Computed values

[transition-state theory on ωB97M-V//r2SCAN+rVV10] amorphous Si₃N₄ with 4.3×10¹⁴ cm⁻² NH₂ and 4.3×10¹⁴ cm⁻² NH, HfCl4 adsorbed on a full inhibitor layer of acetylacetone (enol) (bound by Hacac + NH2* → C5H7O2* + NH3; 3.4 per nm²), less one molecule per cell,, 1.16 nm² periodic slab model (remark: not checked against measurements; one patch of a glass that a learned potential made; the slab has a lower form; with estimated vibrations): Arrhenius activation energy of molecular desorption (250 °C) = 1.56 eV, log10 of the rate constant of molecular desorption in s⁻¹ (150 °C) = 0.2, log10 of the rate constant of molecular desorption in s⁻¹ (250 °C) = 3.7, log10 of the rate constant of molecular desorption in s⁻¹ (350 °C) = 6.1
[transition-state theory on rev-vdW-DF2//r2SCAN+rVV10] amorphous Al2O3 with 7.2 OH per nm², Mo(C6H6)2 adsorbed on a full inhibitor layer of aniline (bound by aniline + OH* → C6H6N* + H2O; 4.5 per nm²), 1.11 nm² cell (remark: not checked against measurements; a structure isn't fully relaxed; one patch of a glass that a learned potential made; the slab has a lower form; with estimated vibrations): Arrhenius activation energy of molecular desorption (250 °C) = 0.38 eV, log10 of the rate constant of molecular desorption in s⁻¹ (150 °C) = 11.8, log10 of the rate constant of molecular desorption in s⁻¹ (250 °C) = 12.7
[transition-state theory on optB88-vdW//r2SCAN+rVV10] bare tungsten(110), bis(ethylbenzene)molybdenum adsorbed on a full inhibitor layer of bis(dimethylamino)dimethylsilane (bound by SiMe2(NMe2)2 → SiC4H12N* + C2H6N*; 1.3 per nm²), less one molecule per cell,, 1.48 nm² periodic slab model (remark: not checked against measurements; a structure isn't fully relaxed; crowded by its periodic images; with estimated vibrations): Arrhenius activation energy of molecular desorption (250 °C) = 2.84 eV, log10 of the rate constant of molecular desorption in s⁻¹ (150 °C) = -13.9, log10 of the rate constant of molecular desorption in s⁻¹ (250 °C) = -7.4, log10 of the rate constant of molecular desorption in s⁻¹ (350 °C) = -3.1
[transition-state theory on HSE06-D3(BJ)//r2SCAN+rVV10] α-cristobalite SiO2(101) with 4.9 NH2 per nm², HfCl4 adsorbed, 1.63 nm² cell (remark: not checked against measurements; the slab has a lower form; the surface is metastable, as it has a lower form): Arrhenius activation energy of molecular desorption (250 °C) = 1.69 eV, log10 of the rate constant of molecular desorption in s⁻¹ (150 °C) = -2.6, log10 of the rate constant of molecular desorption in s⁻¹ (250 °C) = 1.3, log10 of the rate constant of molecular desorption in s⁻¹ (350 °C) = 3.9, log10 of the rate constant of molecular desorption in s⁻¹ (450 °C) = 5.7
[transition-state theory on r2SCAN+rVV10] OH-terminated amorphous HfO₂ (6.7 OH nm⁻²), (1-ethyl-1,4-cyclohexadiene)(ethylbenzene)ruthenium adsorbed, 1.19 nm² periodic slab model (remark: not checked against measurements; crowded by its periodic images; one patch of a glass that a learned potential made): Arrhenius activation energy of molecular desorption (250 °C) = 1.27 eV, log10 of the prefactor of molecular desorption in s⁻¹ (250 °C) = 18.8, log10 of the rate constant of molecular desorption in s⁻¹ (150 °C) = 3.7, log10 of the rate constant of molecular desorption in s⁻¹ (250 °C) = 6.6, log10 of the rate constant of molecular desorption in s⁻¹ (350 °C) = 8.5, log10 of the rate constant of molecular desorption in s⁻¹ (450 °C) = 9.9
[transition-state theory on optB88-vdW//r2SCAN+rVV10] bare Ru(0001), trimethoxy(propyl)silane adsorbed, 1.01 nm² cell (remark: not checked against measurements): Arrhenius activation energy of molecular desorption (250 °C) = 1.52 eV, log10 of the rate constant of molecular desorption in s⁻¹ (150 °C) = 2.1, log10 of the rate constant of molecular desorption in s⁻¹ (250 °C) = 5.6, log10 of the rate constant of molecular desorption in s⁻¹ (350 °C) = 7.9, log10 of the rate constant of molecular desorption in s⁻¹ (450 °C) = 9.6
[transition-state theory on optB88-vdW//r2SCAN+rVV10] bare Mo(110), HfCl4 adsorbed on a full inhibitor layer of acetylacetone (enol) (bound by Hacac → C5H7O2* + ½ H2; 3.3 per nm²), 1.54 nm² cell (remark: not checked against measurements; with estimated vibrations): Arrhenius activation energy of molecular desorption (250 °C) = 0.48 eV, log10 of the rate constant of molecular desorption in s⁻¹ (150 °C) = 10.7, log10 of the rate constant of molecular desorption in s⁻¹ (250 °C) = 11.8, log10 of the rate constant of molecular desorption in s⁻¹ (350 °C) = 12.5
[transition-state theory on optB88-vdW//r2SCAN+rVV10] H/O/TiN(111) with a full O layer on the next-layer N sites and an H:O ratio of 1:3, H sitting on O, dicarbonyl(methylcyclopentadienyl)(nitrosyl)molybdenum adsorbed, 0.93 nm² periodic slab model (remark: not checked against measurements): Arrhenius activation energy of molecular desorption (250 °C) = 0.92 eV, log10 of the rate constant of molecular desorption in s⁻¹ (150 °C) = 7.2, log10 of the rate constant of molecular desorption in s⁻¹ (250 °C) = 9.3, log10 of the rate constant of molecular desorption in s⁻¹ (350 °C) = 10.7, log10 of the rate constant of molecular desorption in s⁻¹ (450 °C) = 11.7